the reaction MoOCl4* + SiCl3* → MoOCl3* + SiCl4* on Si-terminated Mo3Si(110); r²SCAN+rVV10//rev-vdW-DF2 (remark: the same calculation in rev-vdW-DF2 missed its lab check); activation energy E_a (reference: reactants adsorbed separately) 0.71 eV
Pca2₁ Hf0.5Zr0.5O2 with 6.25% Y on cation sites, compensated by vacancies on 1.56% of O sites, (111) film at +3% biaxial strain, one quasi-random Hf15Zr15Y2O63 cell, single domain, axis 1 the long one and 3 along the polarization as counted from fluorite; LDA (remark: not checked against measurements); stiffness coefficient C11 295 GPa; stiffness coefficient C22 364 GPa; stiffness coefficient C33 365 GPa; stiffness coefficient C23 109 GPa; stiffness coefficient C13 85 GPa; stiffness coefficient C12 103 GPa
P6_3mc ZnO, (0001) film at +2% biaxial strain, uniform polarization reversal through the layered hexagonal structure; r²SCAN (remark: not checked against measurements); polarisation switching barrier 154.7 meV per formula unit
amorphous SiO2 with 4.1 OH per nm², reaction Ru(tmm)(CO)3 → Ru(tmm)(CO)2* + CO (Ru(tmm)(CO)3 = tricarbonyl(trimethylenemethane)ruthenium) at a full inhibitor layer of butyl(dimethylamino)dimethylsilane (bound by SiMe2(nBu)(NMe2) + H* → SiC6H15* + C2H7N; 2.1 per nm²), less one molecule per cell,, 1.45 nm² cell, gas at 10 Pa; transition-state theory on rev-vdW-DF2//r²SCAN+rVV10 (remark: not checked against measurements; one patch of a glass that a learned potential made; the slab has a lower form; with estimated vibrations); decadic logarithm of the rate coefficient in s⁻¹ for reaction out of the adsorbed state at 250 °C -4.8
bcc molybdenum; r²SCAN (remark: not checked against measurements); closed electron pockets, proportion of FS area 50 %; closed hole pocket share of the Fermi surface area 50 %
the gas-phase dissociative electron attachment e⁻ + ZnMe(dmae) → Zn(dmae) + CH3⁻, dmae: 2-dimethylaminoethoxo; ωB97M-V//ωB97X-D3(BJ) (remark: not checked against measurements); thermodynamic threshold (T = 0 K) 3.18 eV
isomerization of cyclic C5* to CCCCC* over Ru(10-15), ring-C5: a ring of bare carbon atoms; harmonic transition-state theory on r²SCAN+rVV10//rev-vdW-DF2 (remark: the same calculation in rev-vdW-DF2 missed its lab check on barriers); log10(k_f/s⁻¹) at 200 °C 11.9; log10(k_f/s⁻¹) at 300 °C 12.2; log10(k_f/s⁻¹) at 400 °C 12.4; 300 °C reverse rate constant, log10(k/s⁻¹) -6.6
reaction GaCl(OH)2(g) + e⁻ → Ga(OH)2⁺(g) + Cl⁻(g) + e⁻; r²SCAN-D4//ωB97X-D3(BJ) (remark: not checked against measurements); thermodynamic threshold (T = 0 K) 8.55 eV
bare TiN(100), bis(ethylcyclopentadienyl)ruthenium adsorbed on a full inhibitor layer of methanethiol (bound by MeSH → CH3S* + ½ H2; 6.2 per nm²), less one molecule per cell,, 1.78 nm² cell; transition-state theory on optB88-vdW//r²SCAN+rVV10 (remark: not checked against measurements; with estimated vibrations); Arrhenius E_des for intact molecular desorption at 250 °C 0.73 eV; log10 of the rate coefficient for molecular desorption in s⁻¹ at 150 °C 9.6; log10 of the rate coefficient for molecular desorption in s⁻¹ at 250 °C 11.2; log10 of the rate coefficient for molecular desorption in s⁻¹ at 350 °C 12.4
a-In–Ga–Zn–O with cation ratio In:Ga:Zn = 1:3:2, O atom (bonded to 1 In, 2 Ga and 1 Zn at 1.84 to 2.41 Å), defect-free, quenched sample 2; HSE06 on r²SCAN geometries (remark: such values missed their lab check; a learned potential made the glass); ¹⁷O quadrupolar coupling constant C_Q 4.31 MHz
amorphous In-Zn oxide (In:Zn = 2:1), O atom (bonded to 3 In and 1 Zn; 3.89 Å from the defect) at interstitial H (charge -1; as H on metal; nearest metals Zn at 1.7 Å, In at 2.0 Å, Zn at 2.7 Å, In at 2.8 Å and In at 3.2 Å); LAK on r²SCAN geometries (remark: such values missed their lab check; a learned potential made the glass; usually not the lowest form at this charge); ¹⁷O quadrupolar coupling constant C_Q 2.98 MHz
CH3CHC* → CH2CHC* + H* on the Si-terminated tetragonal MoSi2(112) surface; r²SCAN+rVV10//rev-vdW-DF2 (remark: the same calculation in rev-vdW-DF2 missed its lab check; the surface itself rearranges); activation barrier relative to the adsorbed reactant 0.67 eV